Simulation summary

Formula	System	Functional	Remark	Piezoelectric constant e33 [C/m²]	Piezoelectric constant e31 [C/m²]	Piezoelectric constant e32 [C/m²]	Piezoelectric constant e15 [C/m²]	Piezoelectric constant e24 [C/m²]
Y- and Ta-codoped o-ZrO₂ (Pca2₁), Y at 6.25% and Ta at 6.25% of the cation sublattice	one Zr₂₈Y₂Ta₂O₆₄ quasi-random supercell as a single-domain (001) film, equibiaxial strain of +2%, Voigt axes set with 1 on the long axis and 3 on the polarization vector counted from the fluorite structure	DFT (LDA)	not checked against measurements	-2.36	-2.33	-1.93	-0.44	0.64